Simulation summary

rev-vdW-DF2 predicts that W on Mo's site in free-standing monolayer 2H-MoTe2 (remark: not checked against measurements) has a formation energy for q = 0, chemical potentials from bcc W and bcc Mo of 0.58 eV. r2SCAN+rVV10 gives free-standing GaSe monolayer with Br at the Se site (remark: not checked against measurements) a neutral formation energy referenced to solid Br and solid Se of 1.45 eV. HSE predicts that the C-on-Se substitutional defect in unsupported monolayer 2H-WSe2 subjected to 2% equibiaxial compression (remark: not checked against measurements) has a formation energy when neutral (from graphite and solid Se) of 3.23 eV. HSE predicts that free-standing single layer of 1T-HfS2 with one adsorbed antimony atom (remark: not checked against measurements) has a formation energy for q = 0 with μ_Sb = E(bulk Sb) of 2.23 eV. rev-vdW-DF2 gives vanadium substituting for Mo next to a vacancy of Se in an isolated, free-standing 2H-MoSe2 monolayer (remark: a lower bound, as the guest's own compounds aren't counted; not checked against measurements) a ΔEf, neutral charge state, Mo-rich, V supplied by bcc V of 1.82 eV and a ΔEf, neutral charge state, Se-rich, V supplied by bcc V of 0.90 eV. r2SCAN+rVV10 predicts that I adatom on free-standing monolayer 2H-WS2 (remark: not checked against measurements) has a formation energy for q = 0 with μ_I = E(bulk I) of 0.91 eV. r2SCAN+rVV10 predicts that free-standing InSe monolayer with S at the Se site (remark: a lower bound, as the guest's own compounds aren't counted; not checked against measurements) has a formation energy of the neutral defect (In-rich, S from α-S) of -1.27 eV and a formation energy of the neutral defect (Se-rich, S from α-S) of -0.07 eV. r2SCAN+rVV10 predicts that the Nb-on-Mo substitutional defect in unsupported monolayer 2H-MoS2 subjected to 2% equibiaxial compression (remark: not checked against measurements) has a formation energy for q = 0, chemical potentials from bcc Nb and bcc Mo of -0.15 eV. HSE gives hydrogen-doped penta-PdSe2 monolayer, hydrogen on the selenium site, free-standing (remark: a hybrid suits the metal reservoir poorly; a lower bound, as the guest's own compounds aren't counted; not checked against measurements) a formation energy in charge state 0, Se-rich conditions, with H in equilibrium with H2 gas of 2.31 eV and a formation energy in charge state 0, Pd-rich conditions, with H in equilibrium with H2 gas of 1.66 eV. rev-vdW-DF2 gives O substituting for B in free-standing single-layer h-BN (remark: the same atoms are lower as another defect; depends on the cell's size; not checked against measurements) a neutral formation energy from O2 gas and α-B of 7.44 eV. rev-vdW-DF2 gives substitutional O on the Se site in freestanding 1T-PtSe2 monolayer (remark: not checked against measurements) a zero-charge defect formation energy, reservoirs O2 gas and elemental solid Se of 0.20 eV. r2SCAN+rVV10 predicts that a single S atom adsorbed on suspended single-layer black phosphorus (remark: not checked against measurements) has a formation energy in the 0 charge state from α-S of -0.01 eV.